Ta4NiAl in I422 by EAM (force field) → VRH shear modulus G 48.14 GPa, E_VRH 130.5 GPa, C11 232.7 GPa, C12 167.0 GPa, C13 110.7 GPa, C33 166.2 GPa
Y3IrCu2Al3 in P-62m by PBEsol → C33 121.5 GPa, C44 53.39 GPa, ν_H 0.335, v_L (polycrystal) 4.741 km s⁻¹, transverse wave speed c_T in a polycrystalline solid 2.360 km s⁻¹, Θ_D (elastic) 296.5 K